According to r2SCAN+rVV10, the reaction N (adatom) + P (top layer) → N (top layer) + P (adatom) (incorporation of an adatom) on clean GaP(110) (1.25 nm² cell) has a Bader atomic charge of the N adatom of -1.58 e.